Calculated properties

[harmonic transition-state theory on rev-vdW-DF2] the reaction CH3CH(CH3)OH* → CH3CH(CH2)OH* + H* on Ru(0001) precovered with 0.6 cymene per nm², 1.59 nm² cell, cymene: p-cymene (remark: this method missed its lab check on clean surfaces' barriers; any barrier to entering the layer is left out; may be too fast, as any rise to the separated fragments isn't counted): log10 of the reaction probability per collision from the gas (300 °C, if the layer doesn't block it) = -2.3
[r²SCAN-D4//ωB97X-D3(BJ)] gas-phase adduct of WOF4 with CH3CH2OH preceding protonolysis to WO(CH3CH2O)F3 and HF, in the singlet electronic state (remark: not checked against measurements): enthalpy at 298 K relative to the separated reactants = -87.6 kJ/mol
[PBEsol on HSE06 geometries] HfZrO4 [Pc], Y on Hf's site, polar orthorhombic phase, Hf and Zr in alternate (001) planes, charge 0, spin 1/2, about C1 symmetry, nucleus: Hf with 7 O at 2.02 to 2.22 Å, 2.21 Å from the atom with the most spin (remark: a lower, rearranged state exists; the defect's images may have set the spin's place; the isotropic part lacks core polarization): isotropic ¹⁷⁷Hf hyperfine coupling a = -16.2 MHz, axial ¹⁷⁷Hf hyperfine coupling b (A∥ = a + 2b) = -0.39 MHz
[HISS] zinc-blende SiGe [F-43m], complex formed by a Si vacancy defect and H in an interstitial position, ordered-alloy cell, N↑ − N↓ equivalent to 2 μB with defect charge -1 and 1 μB with defect charge -2 (remark: the spin is unsure; such barriers missed their lab check, and real ones can be far lower): Marcus capture barrier (electron capture at charge -1) = 0.00 eV, Marcus capture barrier (hole capture at charge -2) = 1.33 eV
[RPBE//r²SCAN+rVV10] Ge(100)-(2×1), with one Br on each dimer atom, etch step (*Ge)2(*GeBr)GeBr + H2O(g) → (*Ge)2GeBr(OH) + *GeHBr (H2O breaking the Ge-Ge dimer bond), 1.28 nm² cell (remark: r2SCAN+rVV10 missed its lab check on barriers): activation barrier (from the adsorbed state) = 2.04 eV, transition-state energy (relative to the separated reactants) = 2.20 eV, reverse barrier = 0.24 eV, overall barrier (largest rise from any state to a later one) = 2.20 eV
[ωB97M-V/SMD//B3LYP-D4] Ge wet-etch step modeled by Ge-Ge cleavage of the Ge(GeH3)(OH)2-GeH3 cluster with F⁻(aq), no further explicit solvent waters, etchant at 1 M, associative pathway (remark: this method missed its lab check; with so few waters the separated reactants lie too high, so the etchant seems too reactive): electronic energy of the product complex relative to the separated reactants = -28.6 kJ/mol
[r2SCAN] non-crystalline In-Zn oxide of metal composition In:Zn = 5:1, In atom (bonded to 5 O; 2.20 Å from the defect) at an O vacancy holding one H (charge +1; as H on metal; the missing O was bonded to 4 In; nearest metals In at 2.1 Å, In at 2.2 Å, In at 2.2 Å, In at 2.4 Å and In at 3.8 Å) (remark: such values missed their lab check, which had only other elements; a learned potential made the glass; includes a lasting rearrangement of the glass): quadrupole coupling C_Q of ¹¹⁵In = 211 MHz, field-gradient asymmetry η = 0.30
[PBEsol + non-self-consistent spin-orbit coupling on rescaled r²SCAN geometries] Os [P63/mmc], freestanding (0001) thin film (t = 1.08 nm), 5 atomic layers thick, top surface covered by an ordered fluorine overlayer at 7.7 atoms nm⁻², T = 300 K, current ∥ [11-20] (remark: not checked against measurements): ballistic conductance per width (Fermi level shifted by -0.2 eV) = 13.4 G₀/nm, ballistic conductance per width (Fermi level shifted by -0.1 eV) = 13.8 G₀/nm, ballistic conductance per width (Fermi level shifted by +0.1 eV) = 15.5 G₀/nm, ballistic conductance per width (Fermi level shifted by +0.2 eV) = 16.5 G₀/nm
[DD-r²SCAN] β-Si3N4, complex formed by Al replacing Si and C replacing Si, spin state with total moment 1 μB for defect charge -2 and 0 μB for defect charge -3 (remark: the pair isn't bound at some charges): transition level above valence band (-2/-3) = 5.34 eV, transition level below conduction band (-2/-3) = 1.61 eV
[RPBE] adsorbed OH on clean RuO2(110), 0.85 intact molecules per nm² (remark: the slab's magnetism is unchecked): shortest bond from adsorbate O to surface Ru = 1.93 Å
[HSE06] bixbyite Dy2O3, Pt in an interstitial position, atoms exchanged with reservoirs of the pure elements (remark: a lower state may be missing; a hybrid suits this metal reservoir poorly; the guest's 4f shell is frozen; not checked against measurements): formation energy with Fermi level at valence band top (charge -2) = 12.03 eV
[r2SCAN] CdTe [F-43m], Na interstitial at the Cd-core 30° Shockley partial dislocation, Burgers vector 1/6⟨112⟩, line along ⟨110⟩, glide plane (111), core structure: glide set, unreconstructed, one defect per 18.5 Å of line: distance from Na to its nearest atom (in the bulk, charge +1) = 3.07 Å, Löwdin charge of Na (in the bulk, charge +1) = 0.57 e
[detailed balance with unit sticking on optB88-vdW//rev-vdW-DF2] Al(CH3CH(CH2)CH3)3 adsorbed on Al-terminated Ni2Al3(10-11) (remark: the same calculation in rev-vdW-DF2 missed its lab check on binding energies; some starts fell apart, so it may be short-lived): log10 of the desorption rate constant in s⁻¹ (200 °C) = 2.4, log10 of the desorption rate constant in s⁻¹ (300 °C) = 5.3, log10 of the desorption rate constant in s⁻¹ (400 °C) = 7.2
[PBEsol on r²SCAN geometries] ScAl [Pm-3m], Fe on Sc's site (remark: not checked against measurements; may not be converged with the cell's size): solution energy (against bulk Fe and bulk Sc) = 1.37 eV
[r²SCAN molecular dynamics] initially unterminated α-Al2O3(0001) carrying O-to-2 Cl replacements at 5.1 per nm², recoil ejection of AlCl2 from the surface, entire AlCl2 fragment knocked perpendicularly away from the surface, initially held by 2 Al–Cl bonds with its Al atom 1.59 Å lower than the highest atom, lateral cell area 1.37 nm², 0 K (remark: not checked against measurements): outward kinetic energy left to the AlCl3 once it has escaped (estimated after a recoil of 4.992 eV) = 0.72 eV, outward kinetic energy left to the AlCl3 once it has escaped (estimated after a recoil of 7.831 eV) = 3.02 eV
[ωB97X-D3(BJ)] gas-phase conversion of WCl6 to W(CH3S)Cl5 via protonolysis by CH3SH with release of HCl: W-S distance (new bond in the first product) = 2.31 Å, W-S Mayer bond order (new bond in the first product) = 1.35, Hirshfeld charge on the W in the first product = 0.52 e, H-Cl distance (new bond in the second product) = 1.28 Å, H-Cl Mayer bond order (new bond in the second product) = 0.99
[RPBE//r²SCAN+rVV10] clean Si(001)-(2×1) surface, ε_xx = ε_yy = −3.0%, neutral Bi atom on Si's site, surface supercell of 2.22 nm² (remark: r2SCAN+rVV10 missed its lab check; may include the trapping of the dopant's carrier): segregation energy from the ninth atomic layer to the top atomic layer (negative if favourable) = -2.41 eV, segregation energy from the ninth atomic layer to the second atomic layer (negative if favourable) = -0.77 eV, segregation energy from the ninth atomic layer to the third atomic layer (between the dimer rows) (negative if favourable) = -0.44 eV, segregation energy from the ninth atomic layer to the third atomic layer (under a dimer row) (negative if favourable) = -0.31 eV, segregation energy from the ninth atomic layer to the fourth atomic layer (between the dimer rows) (negative if favourable) = -0.36 eV, segregation energy from the ninth atomic layer to the fourth atomic layer (under a dimer row) (negative if favourable) = -0.17 eV
[r2SCAN] non-crystalline In-Ga oxide of metal composition In:Ga = 1:2, Ga atom (with a share of the trapped electrons; neighbours O at 1.85, 1.88 and 1.88 Å; nearest metal In at 2.54 Å; 2.83 Å from the defect) at an O vacancy holding one H (charge -1; as H on metal; the missing O was bonded to 3 In and 1 Ga; nearest metals Ga at 1.8 Å, In at 2.2 Å, In at 2.4 Å, In at 2.7 Å and Ga at 2.8 Å) (remark: a learned potential made the glass; metals trap two of the electrons, and in HSE06 such forms are almost never as stable as charge +1; includes a lasting rearrangement of the glass): gain of s electrons in the atom's sphere (relative to the same atom without the defect) = 0.11
[HSE06] alpha-quartz SiO2 [P3221], complex formed by B replacing Si and Zr replacing Si, charge-state-specific ground-state geometry (remark: not checked against measurements): change in formation energy at a hydrostatic volume change of -1.5% (charge -1, Fermi level at the valence band top) = 29 meV, change in formation energy at a hydrostatic volume change of +1.5% (charge -1, Fermi level at the valence band top) = -30 meV, change in formation energy at -2% biaxial strain in the (001) plane (charge -1, Fermi level at the valence band top) = 93 meV, change in formation energy at +2% biaxial strain in the (001) plane (charge -1, Fermi level at the valence band top) = -103 meV, change in formation energy at -1% strain under uniaxial stress along [100] in the most favourable orientation (charge -1, Fermi level at the valence band top) = -36 meV, change in formation energy at +1% strain under uniaxial stress along [100] in the most favourable orientation (charge -1, Fermi level at the valence band top) = -78 meV
[B2GP-PLYP-D3(BJ)//ωB97X-D3(BJ)] gas-phase dissociative electron attachment e⁻ + CoCp(PMe3) → Co(PMe3)⁻ (as loosely held pieces) + Cp (remark: not checked against measurements): thermochemical threshold energy at 0 K = 4.01 eV
[r2SCAN] CdS [P63mc], WZ, (10-10)[-12-10] shear loading, other σ_ij = 0: strain energy (at 1.4% shear strain) = 0.3 meV/atom, strain energy (at 3.5% shear strain) = 1.6 meV/atom, strain energy (at 7% shear strain) = 6.2 meV/atom, strain energy (at 10.5% shear strain) = 13.7 meV/atom, strain energy (at 14% shear strain) = 23.8 meV/atom, strain energy (at 17.5% shear strain) = 35.8 meV/atom
[r2SCAN] GaAs, complex formed by N replacing As and H in an interstitial position, charge 0, C3v symmetry, local vibrational mode: the 3rd highest of 4, 2-fold degenerate: isotope shift of the harmonic wavenumber (D in place of the defect's H) = -11.7 cm-1, harmonic H/D wavenumber ratio (D in place of the defect's H) = 1.027, isotope shift of the harmonic wavenumber (¹⁵N in place of ¹⁴N at the defect's N) = -13.4 cm-1
[r²SCAN on HSE06 geometries] anatase (TiO2), vanadium replacing Ti, charge -1, spin 1, about C2v symmetry, nucleus: O with 3 Ti at 1.90 to 2.01 Å, 4.28 Å from the atom with the most spin, mean of 2 alike: quadrupole coupling eQVzz/h of ¹⁷O = -0.91 MHz, net spin on the atom (in its Voronoi cell) = 0.001 electrons
[r²SCAN+rVV10] Sr/Ti co-substituted AlN in the layered hexagonal phase, kept flat, with cation-site fractions of 25% and 25%, respectively, fully relaxed Al24Sr12Ti12N48 supercell, one special quasi-random structure (remark: not checked against measurements): energy relative to the wurtzite phase = 259.7 meV per formula unit
[DD-PBE0 on HSE06 geometries] beta-Ga2O3 [C2/m], complex formed by Li replacing Ga and Ti replacing Ga, charge +1, spin 1, on the Ga site with 4 O at a mean 1.84 Å and the Ga site with 6 O at a mean 2.00 Å, about C1 symmetry, nucleus: Ti with 6 O at 1.75 to 2.21 Å, part of the defect, 4.55 Å from the atom with the most spin (remark: transition-metal guests' couplings missed their lab check): isotropic ⁴⁷Ti hyperfine coupling a = 0.01 MHz, axial ⁴⁷Ti hyperfine coupling b (A∥ = a + 2b) = -0.06 MHz
[transition-state theory with Eckart tunneling on ωB97M-V//ωB97X-D3(BJ)] the gas-phase reaction Al(CH3)3 + SiCl(OSiH3)3 → Al(CH3)2Cl + Si(CH3)(OSiH3)3, second reactant: a molecular model of a chloride; surface modeled: silica (remark: not checked against measurements): log10 of the rate constant in cm³ molecule⁻¹ s⁻¹ (100 °C, high-pressure limit) = -27.2, log10 of the rate constant in cm³ molecule⁻¹ s⁻¹ (200 °C, high-pressure limit) = -24.8, log10 of the rate constant in cm³ molecule⁻¹ s⁻¹ (300 °C, high-pressure limit) = -23.3, log10 of the rate constant in cm³ molecule⁻¹ s⁻¹ (400 °C, high-pressure limit) = -22.1
[r²SCAN+rVV10] P21/c Hf0.5Zr0.5O2 with 6.25% of the cations replaced by Sc and 6.25% by P, fully relaxed Hf14Zr14Sc2P2O64 supercell, one special quasi-random structure (remark: not checked against measurements): mean optical permittivity = 4.55
[RPBE//r²SCAN+rVV10] hydroxylated rutile SnO2(110) with 4.7 terminal OH and 4.7 bridging OH per nm², reaction O-H* + Sn(OMe)4 → O-Sn(OMe)3* + MeOH (first ligand exchange), surface supercell of 1.29 nm² (remark: r2SCAN+rVV10 missed its lab check on barriers; a barrierless path may exist; a lower path may exist; other bonds change too; sensitive to the slab's thickness): activation barrier (from the adsorbed state) = 0.37 eV, transition-state energy (relative to the separated reactants) = 0.56 eV, reverse barrier (from the adsorbed products) = 0.00 eV, overall barrier (largest rise from any state to a later one, desorption included) = 0.56 eV
[DD-RSH-CAM] B-Nb2O5 [C2/c], Cu replacing Nb: distance from the Cu atom to its nearest neighbour, O (charge +3) = 1.92 Å, displacement of the Cu atom from the lattice site (charge +3) = 0.43 Å, distance from the Cu atom to its nearest neighbour, O (charge +1) = 1.87 Å, displacement of the Cu atom from the lattice site (charge +1) = 0.53 Å, distance from the Cu atom to its nearest neighbour, O (charge 0) = 1.94 Å, displacement of the Cu atom from the lattice site (charge 0) = 0.37 Å
[rev-vdW-DF2//r²SCAN+rVV10] Ir(111) surface, no adsorbates or surface termination groups, reaction MoO2Cl2 → MoO2Cl* + Cl* (dissociative adsorption), surface supercell of 1.02 nm² (remark: r2SCAN+rVV10 missed its lab check on barriers; a higher saddle may lie on the way; the saddle covers only a later part of the step; the saddle covers only part of the step): reverse barrier = 0.16 eV
[G0W0@ωB97X-D3(BJ)//ωB97X-D3(BJ)] gaseous S2F10, name: disulfur decafluoride: binding energy of occupied level 1 (counted from the highest, with levels of like energy grouped) = 13.5 eV, binding energy of occupied level 2 (counted from the highest, with levels of like energy grouped) = 15.7 eV, binding energy of occupied level 3 (counted from the highest, with levels of like energy grouped) = 16.4 eV, binding energy of occupied level 4 (counted from the highest, with levels of like energy grouped) = 16.9 eV, binding energy of occupied level 5 (counted from the highest, with levels of like energy grouped) = 18.0 eV, binding energy of occupied level 6 (counted from the highest, with levels of like energy grouped) = 18.4 eV
[RPBE] diffusion of the pair of substitutional Zn and a vacancy on Ni sites along the Σ3 (111)[1-10] symmetric tilt grain boundary in CsCl-type NiAl (remark: not checked against measurements; a lower path may exist): migration barrier (along [1-10]) = 2.26 eV, migration barrier (along [11-2]) = 2.26 eV, migration barrier in the easiest direction minus the bulk's = -0.15 eV, migration barrier in the easiest direction minus the bulk's, plus the segregation energy = -0.80 eV